Computed values

Calculations on wurtsalt ZnZrN₂ (space group P3m1, no. 156) with DD-r2SCANH with spin-orbit coupling yield a computed band gap of 3.32 eV.
Calculations on AgBiOTe (space group P4/nmm, no. 129) with r2SCAN+rVV10 yield an energy of formation of -0.66 eV/atom.
Calculations on Ta₂Nb₆W (space group I4/mmm, no. 139) with DFT-r2SCAN yield a mean surface energy of the equilibrium shape of 2.49 J/m², a share of the equilibrium shape on its main form of face of 28 %, a flatness of the equilibrium shape of 1.05, an elongation of the equilibrium shape of 1, a sphericity of the equilibrium shape of 0.95 and a formation energy of a 5 nm particle of 0.326 eV per atom.
With G0W0@r2SCAN, we obtain for perovskite sodium antimonate (space group Pnma, no. 62) a computed band gap by G0W0 of 3.77 eV. As measured, NaSbO3 (ilmenite, R-3) has a band gap of 3.6 eV.
With DFT-HSE06, we obtain for Zn3BeSe4 (space group P-43m) a computed band gap of 3.04 eV.
With DFT-r2SCAN, we obtain for V₃C (space group Cmcm, no. 63) a net moment of 0.00 μB/atom.
With DFT-HSE06, we obtain for Sr₇MgTi₁₂O₃₂ (space group Cm, no. 8) a computed band gap of 4.15 eV.
Calculations on the (30-1) surface of Al31BSb16P16 (space group C2) with DFT-r2SCAN yield a surface energy of 0.79 J/m2.
With r2SCAN+rVV10, we obtain for BaSnP (space group P4/nmm, no. 129) a shear modulus of 16 GPa and a Young's modulus of 43 GPa.
With r2SCAN+rVV10, we obtain for La₃Mg₇Sn₄ (space group C2/m, no. 12) a volume of 26.0 Å³/atom.
With DFT-HSE06, we obtain for AgCdGaS₃ (space group Cm, no. 8) a computed least direct gap of 1.56 eV and a computed band gap with spin-orbit coupling of 1.54 eV.
Calculations on CaPbAl₄O₈ (space group Imm2, no. 44) with r2SCAN+rVV10 yield an electrons' distance to the next band at their edge of 1.57 eV, a holes' least distance to the next band, among the states near their edge of 0.03 eV, a hole mass in the lightest direction of 3.60 mₑ, a hole mass in the heaviest direction of 5.12 mₑ, a distance from the holes' edge to the other spin's of 0.00 eV and a holes' distance to the next band at their edge of 0.16 eV.
With r2SCAN+rVV10, we obtain for Cu3TaTe4 (space group I-42m) a net moment of 0.00 μB/atom.
Calculations on Ca₅Ni₃ (space group I4/mcm, no. 140) with DFT-r2SCAN yield a bulk modulus of 38 GPa.
Calculations on MgPtAl₂ (space group Cmcm, no. 63) with DFT-r2SCAN yield a volume of 17.2 Å³/atom.
Calculations on CaMnZr₂O₆ (space group R3, no. 146) with r2SCAN+U yield a volume of 13.0 Å³/atom.